Simulation summary

Calculations on ordered In0.6Al0.4P [R3m, rhombohedral] with PET-OMat-S (machine-learned potential) (remark: without LO-TO splitting) yield an ω_max(Γ) of 433 1/cm.